Simulation summary

When the aqueous equilibrium [TaO(OH)3(H2O)2] + C5H9NO4 ⇌ [Ta(C5H8NO4)(OH)4(H2O)] + H2O (ligand, in any protonation state: L-glutamate) is calculated with ωB97M-V/SMD//B3LYP-D4 with 12 explicit outer waters (remark: not checked against measurements, and ωB97M-V/SMD's mean absolute error on binding constants is 2.5 log units), the base-10 logarithm of the equilibrium constant at 25 °C is 1.4 and the ΔrG° at 25 °C is -7.9 kJ/mol.
We ran ωB97M-V/C-PCM//B3LYP-D4 with no outer waters on [TeO(OH)2(H2O)](aq) + H3PO4(aq) = [Te(H2PO4)(OH)3](aq) + H2O (ligand, in any protonation state: phosphate) (remark: not checked against measurements, and ωB97M-V/SMD's mean absolute error on binding constants is 9.3 log units) and found that its base-10 logarithm of the equilibrium constant at 25 °C is 2.5.
When the complexation of aqueous Zr(OH)4(H2O)2 by C4H7NO4 to form Zr(C4H5NO4)(OH)2(H2O)2 plus 2 H2O (ligand, in any protonation state: L-aspartate) is calculated with PBE0-D3(BJ)/SMD//B3LYP-D4 with no outer waters (remark: not checked against measurements, and ωB97M-V/SMD's mean absolute error on binding constants is 9.3 log units), the base-10 logarithm of the equilibrium constant at 25 °C is 7.7.
We ran ωB97M-V/SMD//B3LYP-D4 with 12 explicit outer waters on [ReO3(OH)(H2O)](aq) + C6H8O7(aq) = [ReO2(C6H6O7)(OH)(H2O)](aq) + H2O (ligand, in any protonation state: citrate) (remark: not checked against measurements, and ωB97M-V/SMD's mean absolute error on binding constants is 2.5 log units; a species may have a lower form) and found that its base-10 logarithm of the equilibrium constant at 25 °C is 1.4 and its ΔrG° at 25 °C is -7.9 kJ/mol.
We ran ωB97M-V/SMD//B3LYP-D4 with 12 explicit outer waters plus a DLPNO-CCSD(T) correction found without them on the aqueous equilibrium [Ge(OH)6]²⁻ + C4H6O5 ⇌ [Ge(C4H3O5)(OH)3]²⁻ + 3 H2O (ligand, in any protonation state: L-malate) (remark: not checked against measurements, and ωB97M-V/SMD's mean absolute error on binding constants is 2.5 log units) and found that its base-10 logarithm of the equilibrium constant at 25 °C is 19.1.
We ran ωB97M-V/SMD//B3LYP-D4 with no outer waters on [Pt(OH)4(H2O)2](aq) + C3H4N2(aq) = [Pt(C3H4N2)(OH)4(H2O)](aq) + H2O (ligand, in any protonation state: pyrazole) (remark: not checked against measurements, and ωB97M-V/SMD's mean absolute error on binding constants is 9.3 log units) and found that its base-10 logarithm of the equilibrium constant at 25 °C is 9.6 and its ΔrG° at 25 °C is -54.8 kJ/mol.
When the aqueous equilibrium [MoO(OH)4]⁻ + HF ⇌ [MoOF(OH)3(H2O)]⁻ is calculated with PBE0-D3(BJ)/SMD//B3LYP-D4 with no outer waters (remark: not checked against measurements, and ωB97M-V/SMD's mean absolute error on binding constants is 9.3 log units), the base-10 logarithm of the equilibrium constant at 25 °C is 4.4.
When the reaction of [Hf(C2O4)(OH)4]²⁻ with C2H2O4 in water to give [Hf(C2O4)2(OH)2(H2O)]²⁻ and H2O (ligand, in any protonation state: oxalate) is calculated with PBE0-D3(BJ)/SMD//B3LYP-D4 with 12 explicit outer waters (remark: not checked against measurements, and ωB97M-V/SMD's mean absolute error on binding constants is 2.5 log units), the base-10 logarithm of the equilibrium constant at 25 °C is 16.9.
When the complexation of aqueous Sn(C2O4)(OH)2(H2O)2 by C2H2O4 to form Sn(C2O4)2(H2O)2 plus 2 H2O (ligand, in any protonation state: oxalate) is calculated with PBE0-D3(BJ)/SMD//B3LYP-D4 with 12 explicit outer waters (remark: not checked against measurements, and ωB97M-V/SMD's mean absolute error on binding constants is 2.5 log units), the base-10 logarithm of the equilibrium constant at 25 °C is 5.3.
When the aqueous equilibrium [Hf(OH)2(H2O)6]²⁺ + C3H6O3 ⇌ [Hf(C3H4O3)(H2O)6]²⁺ + 2 H2O (ligand, in any protonation state: L-lactate) is calculated with r2SCAN-D4/SMD//B3LYP-D4 with 12 explicit outer waters (remark: not checked against measurements, and ωB97M-V/SMD's mean absolute error on binding constants is 2.5 log units), the base-10 logarithm of the equilibrium constant at 25 °C is 9.0.
When [Hf(OH)6]2- + C7H6O3 = [Hf(C7H4O3)(OH)4]2- + 2 H2O (aqueous) (ligand, in any protonation state: salicylate) is calculated with LC-ωPBE-D3(BJ)/SMD//B3LYP-D4 with no outer waters (remark: not checked against measurements, and ωB97M-V/SMD's mean absolute error on binding constants is 9.3 log units), the base-10 logarithm of the equilibrium constant at 25 °C is 16.1.
We ran PBE0-D3(BJ)/SMD//B3LYP-D4 with no outer waters on [WO2(OH)2(H2O)2](aq) + C2H4O2(aq) = [WO2(C2H3O2)(OH)(H2O)2](aq) + H2O (ligand, in any protonation state: acetate) (remark: not checked against measurements, and ωB97M-V/SMD's mean absolute error on binding constants is 9.3 log units) and found that its base-10 logarithm of the equilibrium constant at 25 °C is -0.4.